PrIn2Bi in #123, (110) facet / r²SCAN / E_surf 0.59 J/m2
ZrVC2 in #166, (10-14) facet / r²SCAN / E_surf 1.37 J/m2
Ag3SbS4 in #121, (110) facet / r²SCAN / E_surf 0.32 J/m2
In7RhSe20 in #1, (110) facet / r2SCAN+rVV10 / E_surf 0.21 J/m2
Nd2MgNi2 in #127, (201) facet, without spin polarization / r²SCAN / E_surf 1.04 J/m2
Hg2Ir2O7 in #227, (211) facet / r2SCAN+rVV10 / E_surf 1.55 J/m2
Sr2ZnN2 in #139, (211) facet / r²SCAN / E_surf 0.76 J/m2
strontium magnesium tungstate in #14, (010) facet / r²SCAN / E_surf 1.23 J/m2
ZrW2 in Fd-3m, (210) surface / r²SCAN / E_surf 3.28 J/m2
Ba4ZnSn11O16 in Pm, (20-1) surface / r²SCAN / E_surf 0.42 J/m2
BaGaAlS4 in #125, (310) facet / r²SCAN / E_surf 0.42 J/m2
YHf3N4 in #166, (01-18) facet / r²SCAN / E_surf 1.55 J/m2
Bi2Os2O7 in #227, (111) facet / PBEsol / E_surf 1.09 J/m2
PdSiS3 in #12, (401) facet / r2SCAN+rVV10 / E_surf 0.18 J/m2
Cu2ZnSnTe2Se2 in #5, (11-1) facet / r²SCAN / E_surf 0.40 J/m2
Na6GaAs3 in #2, (10-1) facet / r2SCAN+rVV10 / E_surf 0.53 J/m2